* Ga_As near the Al2O3/cation-terminated In0.5Ga0.5As(001) interface, within the In0.5Ga0.5As layer, 0.7 Å from its lower (001) face (cation-terminated) adjoining Al2O3 at interface 2, first shell 2 Ga + 2 In: r2SCAN meta-GGA (remark: one site in one model; one charge is only metastable; includes a wider rearrangement of the stack; the defect moves or rebonds away from this site; not converged with the cell's size; the same calculation in HSE06 missed its lab check) transition level above valence band of In0.5Ga0.5As (+2/+1) 0.36 eV, transition level above valence band of In0.5Ga0.5As (+2/0) 0.24 eV